ZrF(OH)2⁺ → Zr(OH)2⁺ + F (gas phase) by ωB97M-V//ωB97X-D3(BJ) (remark: not checked against measurements) → ΔE of dissociation at 0 K 6.26 eV
gas-phase dissociation SeH(iPr)⁺ → Se(iPr)⁺ + H by ωB97M-V//ωB97X-D3(BJ) (remark: not checked against measurements) → ΔE of dissociation at 0 K 3.11 eV
gas-phase dissociation CoCp(NH3)⁺ → Co(NH3) + Cp⁺ by ωB97M-V//ωB97X-D3(BJ) (remark: not checked against measurements; a ground state's spin is unsure) → ΔE of dissociation at 0 K 6.04 eV
gas-phase dissociation MoCpF2⁺ → MoCpF + F⁺ by ωB97M-V//ωB97X-D3(BJ) (remark: not checked against measurements; a ground state's spin is unsure) → ΔE of dissociation at 0 K 15.15 eV
gas-phase dissociation Sr(allyl)2⁻ → Sr(allyl)⁻ + allyl by ωB97M-V//ωB97X-D3(BJ) (remark: not checked against measurements) → ΔE of dissociation at 0 K 1.95 eV
dissociation of MgO⁺ in vacuum into a neutral magnesium atom and a singly charged oxygen cation by ωB97M-V//ωB97X-D3(BJ) (remark: not checked against measurements) → ΔE of dissociation at 0 K 8.33 eV
WOCl⁺ → WCl⁺ + O (gas phase) by ωB97M-V//ωB97X-D3(BJ) (remark: not checked against measurements) → ΔE of dissociation at 0 K 6.83 eV
gas-phase dissociation Sn(NMe2)⁺ → Sn + NMe2⁺ by ωB97M-V//ωB97X-D3(BJ) (remark: not checked against measurements; an atom's spin-orbit lowering may be too small; a ground state's spin is unsure; the ion is taken intact, though it has a lower isomer) → ΔE of dissociation at 0 K 4.97 eV
the gas-phase dissociation ClNO⁻ (in loosely held pieces) → NCl + O⁻ by ωB97M-V//ωB97X-D3(BJ) (remark: not checked against measurements) → ΔE of dissociation at 0 K 6.02 eV
gas-phase dissociation iPrOH⁺ → (CH3)2COH + H⁺, parent molecule: isopropanol by ωB97M-V//ωB97X-D3(BJ) (remark: not checked against measurements) → ΔE of dissociation at 0 K 7.55 eV
SOF⁻(g) → SO(g) + F⁻(g) by ωB97M-V//ωB97X-D3(BJ) (remark: not checked against measurements) → ΔE of dissociation at 0 K 1.71 eV
gas-phase dissociation ZnMe(SiCl3)⁻ → ZnMe⁻ + SiCl3 by ωB97M-V//ωB97X-D3(BJ) (remark: not checked against measurements) → ΔE of dissociation at 0 K 3.01 eV
gas-phase dissociation SiHEt3⁺ → SiHEt2 + C2H5⁺ by ωB97M-V//ωB97X-D3(BJ) (remark: not checked against measurements) → ΔE of dissociation at 0 K 2.85 eV
the gas-phase dissociation tBu-amd⁻ → (CH3)3CNCNC(CH3)3⁻ (as loosely held pieces) + CH3, parent molecule: the neutral radical of the N,N'-di-tert-butylacetamidinato ligand by ωB97M-V//ωB97X-D3(BJ) (remark: not checked against measurements) → ΔE of dissociation at 0 K 2.90 eV
gas-phase fragmentation of the rearranged BOCl2⁺ cation to BCl2⁺ and atomic oxygen by ωB97M-V//ωB97X-D3(BJ) (remark: not checked against measurements) → ΔE of dissociation at 0 K 2.61 eV
gas-phase dissociation HfMeCl⁻ → HfCl + CH3⁻ by ωB97M-V//ωB97X-D3(BJ) (remark: not checked against measurements) → ΔE of dissociation at 0 K 3.82 eV
removal of one neutral SiH3 fragment from the free Bi(SiH3)3⁻ ion to leave Bi(SiH3)2⁻ by ωB97M-V//ωB97X-D3(BJ) (remark: not checked against measurements) → ΔE of dissociation at 0 K 0.78 eV
reaction GeFBr3⁺(g) → GeFBr2(g) + Br⁺(g) by ωB97M-V//ωB97X-D3(BJ) (remark: not checked against measurements) → ΔE of dissociation at 0 K 4.13 eV
gas-phase dissociation AlEt2Cl⁺ → AlEt2⁺ + Cl by ωB97M-V//ωB97X-D3(BJ) (remark: not checked against measurements) → ΔE of dissociation at 0 K 2.48 eV
gas-phase fragmentation of the rearranged CH2I2⁺ cation to CHI2⁺ and atomic hydrogen by ωB97M-V//ωB97X-D3(BJ) (remark: not checked against measurements) → ΔE of dissociation at 0 K 2.82 eV
WO2Br⁻(g) → WOBr(g) + O⁻(g) by ωB97M-V//ωB97X-D3(BJ) (remark: not checked against measurements) → ΔE of dissociation at 0 K 8.13 eV
fragmentation of gas-phase WCl5(AsH3)⁺ to AsH3⁺ and neutral WCl5 by ωB97M-V//ωB97X-D3(BJ) (remark: not checked against measurements; far from the other functionals) → ΔE of dissociation at 0 K 1.86 eV
AgCl(N2)⁺ → AgCl⁺ + N2 (gas phase) by ωB97M-V//ωB97X-D3(BJ) (remark: not checked against measurements) → ΔE of dissociation at 0 K 0.61 eV
gas-phase dissociation SnCl2(py)⁻ → SnCl(py)⁻ + Cl, py: pyridine by ωB97M-V//ωB97X-D3(BJ) (remark: not checked against measurements; a ground state's spin is unsure; spin-contaminated) → ΔE of dissociation at 0 K 4.30 eV
removal of one neutral OH fragment from the free RhCl2(OH)⁻ ion to leave RhCl2⁻ by ωB97M-V//ωB97X-D3(BJ) (remark: not checked against measurements) → ΔE of dissociation at 0 K 2.43 eV
gas-phase dissociation GaMe(OSiH3)⁺ → Ga(OSiH3)⁺ + CH3 by ωB97M-V//ωB97X-D3(BJ) (remark: not checked against measurements) → ΔE of dissociation at 0 K 3.83 eV
gas-phase dissociation TaF5(AsH3)⁺ (in loosely held pieces) → TaF5 + AsH3⁺ by ωB97M-V//ωB97X-D3(BJ) (remark: not checked against measurements) → ΔE of dissociation at 0 K 0.52 eV
reaction BH2(PH3)⁺(g) → BH(PH3)(g) + H⁺(g) by ωB97M-V//ωB97X-D3(BJ) (remark: not checked against measurements) → ΔE of dissociation at 0 K 11.04 eV
the gas-phase dissociation SnMeBr2⁺ → SnBr2 + CH3⁺ by ωB97M-V//ωB97X-D3(BJ) (remark: not checked against measurements) → ΔE of dissociation at 0 K 3.19 eV
the gas-phase dissociation SnF(OH)⁻ → Sn(OH) + F⁻ by ωB97M-V//ωB97X-D3(BJ) (remark: not checked against measurements) → ΔE of dissociation at 0 K 2.74 eV
gas-phase dissociation Co(O2CH)2⁻ (rearranged) → Co(O2CH)⁻ (rearranged) + O2CH by ωB97M-V//ωB97X-D3(BJ) (remark: not checked against measurements) → ΔE of dissociation at 0 K 5.07 eV
IrFCl3⁺ → IrCl3⁺ + F (gas phase) by ωB97M-V//ωB97X-D3(BJ) (remark: not checked against measurements; a ground state's spin is unsure) → ΔE of dissociation at 0 K 2.61 eV